Calculated properties

Calculations on the etch step (*O)3Si(CH3) + HF(g) + NH3(g) → (*O)2SiF(CH3) + *OH + NH3(g) (HF breaking the Si-O back bond, with NH3 as the proton's relay) on amorphous SiO2 with 4.1 Si-CH3 per nm² (at the Si that starts bonded to O at 1.62, O at 1.64, O at 1.67 and C at 1.85 Å, whose 1.62 Å bond breaks, 1.45 nm² cell) with RPBE//r2SCAN+rVV10 (remark: not checked against measurements; a better way to the gas may need less; may include the release of crowding strain; one patch of a glass that a learned potential made; one site of one small amorphous model) yield a desorption energy of the gas-phase product of 0.10 eV.